First-principles data

Within PBE+D3(BJ), a two-dimensional crystal of SnSSe in Cm (2 layers) is found to have an energy of cleavage of 0.4 J/m^2.
Within SevenNet-l3i5 (machine-learned potential), the neutral V_{O} defect (site 3 of 5) in ordered KTa0.5Nb0.5O3 in Pm (30-atom cell, from the pure elements) is found to have an E_f of 4.9 eV.
Within PBE0@PBE, the (11-20) face of ordered In0.5Ga0.5As0.5P0.5 in P3m1 (4.1 Å film) is found to have a calculated band gap of 3.3 eV.
The (100) face of TaWO4 in Cmmm (10.5 Å film) was studied in LDA, where its workfunction equals 4.6 eV.